Computed values

Formula & Case & Functional & Remark & Result \\
\hline
amorphous SiO2 with 4.1 OH per nm² & reaction [C5H13O2Si]* + Ru(chd)(CO)3 → [C5H13O2Si]Ru(chd)(CO)2* + CO (Ru(chd)(CO)3 = tricarbonyl(1,3-cyclohexadiene)ruthenium) at a full inhibitor layer of trimethoxy(propyl)silane (bound by Si(nPr)(OMe)3 + H* → SiC5H13O2* + CH4O; 2.8 per nm²), less one molecule per cell,, 1.45 nm² cell & r²SCAN+rVV10 & not checked against measurements; one patch of a glass that a learned potential made; the slab has a lower form & reaction energy before product desorption, relative to the separated reactants 0.83 eV \\
Si(100)-(2×1) with H-Si-Si-H surface dimers (one H per dimer atom) & reaction Si-H* + MoO2Cl2 → Si-MoO2Cl* + HCl (with one of its O inserted into a bond of the surface), 1.18 nm² of surface per supercell & optB88-vdW//r²SCAN+rVV10 & not checked against measurements; a structure isn't fully relaxed; other bonds change too & reaction energy from the separated reactants to the separated products 0.81 eV; by-product desorption energy 0.49 eV \\
*CH$_3$CH$_2$C → *CH$_3$CHC + *H on Mo$_3$Si(110) (Si-terminated) & - & rev-vdW-DF2 & not checked against measurements & ΔE$_{rxn}$ (species adsorbed separately) 0.19 eV \\
reaction Rh(C2H4)2(Cp)* → Rh(C2H4)(Cp)* + C2H4* on Si-terminated MnP-type RhSi(011) (axes b < a < c) & - & rev-vdW-DF2 & this method puts whole depositions too far uphill & ΔE$_{rxn}$ (species adsorbed separately) -1.66 eV \\
the reaction CH* → C* + H* on Al/Rh-terminated RhAl(110) & - & optB88-vdW//rev-vdW-DF2 & not checked against measurements & ΔE$_{rxn}$ (species adsorbed separately) 0.64 eV \\
cyclo[C(CCH)CCHCHCHCH]* → cyclo[CCCHCHCHCH]* + CHC* on the Ru(10-15) surface & - & rev-vdW-DF2 & not checked against measurements & ΔE$_{rxn}$ (species adsorbed separately) -0.08 eV \\
amorphous Si$_2$N$_2$O surface with 1.7 NH$_2$/nm², 3.4 OH/nm² and 3.4 NH/nm² & etch step (*NH)2(*O)Si(OH) + HF(g) → (*NH)2(*O)SiF + H2O(g) (HF replacing OH), Si site with initial bond lengths Si-O 1.62, 1.66 Å and Si-N 1.70, 1.73 Å, breaking the 1.62 Å bond, 1.18 nm² cell & HSE06-D3(BJ)//r²SCAN+rVV10 & not checked against measurements; its edge-sharing tetrahedra may be unusually reactive; one patch of a glass that a learned potential made; one site of one small amorphous model; the surface is metastable, as it has a lower form & reaction energy from separated reactants to separated products -0.24 eV; energy of the adsorbed products relative to the separated reactants -0.65 eV; desorption energy of the gas-phase product 0.41 eV \\
the reaction SiI2CH3* → CH3* + SiI2* on Cu(111) & - & RPBE//rev-vdW-DF2 & not checked against measurements & ΔE$_{rxn}$ (species adsorbed separately) 0.07 eV \\
splitting of surface-bound HF into adsorbed fluorine and hydrogen atoms on Mo(321) & - & optB88-vdW//rev-vdW-DF2 & not checked against measurements & ΔE$_{rxn}$ (species adsorbed separately) -2.20 eV \\
elementary step Mo(NH$_3$)F$_2$* → Mo(NH$_2$)(HF)F* on β-Mo$_2$N(001) with Mo/N termination & - & r²SCAN+rVV10//rev-vdW-DF2 & this method puts whole depositions too far uphill & ΔE$_{rxn}$ (species adsorbed separately) 1.01 eV \\
SiHN(CH$_3$)$_2$* → SiN(CH$_3$)$_2$* + H* on Ni/Si-terminated NiSi(111) & - & RPBE//rev-vdW-DF2 & not checked against measurements & ΔE$_{rxn}$ (species adsorbed separately) -0.44 eV \\
the reaction Ti(NH)F2* → Ti(NH)F* + F* on N/Ti-terminated TiN(100) & - & r²SCAN+rVV10//rev-vdW-DF2 & this method puts whole depositions too far uphill & ΔE$_{rxn}$ (species adsorbed separately) 0.77 eV \\
BOC(CH$_3$)(CHC(CH$_3$)(O))_ad → acac_ad + B_ad on rhodium (211) & acac: acetylacetonate & rev-vdW-DF2 & not checked against measurements & ΔE$_{rxn}$ (species adsorbed separately) 0.46 eV \\
Si$_3$H$_8$(a) → SiH$_3$SiHSiH$_3$(a) + H(a) on the Si-terminated (112) face of the tetragonal polymorph of MoSi$_2$ & - & rev-vdW-DF2 & not checked against measurements & ΔE$_{rxn}$ (species adsorbed separately) -1.22 eV \\
H-covered Si(001)-2×1 & reaction H(g) + H* → H2(g) (abstraction by a radical) at a surface Ge atom next to Ge, 2.36 nm² cell & HSE06-D3(BJ)//r²SCAN+rVV10 with a ωB97M-V cluster correction & not checked against measurements & reaction energy from separated reactants to separated products -1.41 eV; reaction energy ΔE, separated reactants → adsorbed products (before desorption) -1.44 eV; product desorption energy 0.03 eV \\
the reaction ZnF* → Zn* + F* on Ir(111) & - & r²SCAN+rVV10//rev-vdW-DF2 & this method puts whole depositions too far uphill & ΔE$_{rxn}$ (species adsorbed separately) 0.79 eV \\